Computed values

With r2SCAN+SOC, we obtain for Sc2SiSe [R-3m] a mean atomic volume of 21 Å3/atom.

With HSE03, we obtain for In7Ag [P-6m2] a mean atomic volume of 26 Å3/atom.

Calculations on Rh2ZnGe [P4/mmm] with PBEsol yield a mean atomic volume of 13 Å3/atom.

With HSE06, we obtain for Fr2ScInCl6 [Fm-3m] a mean atomic volume of 35 Å3/atom.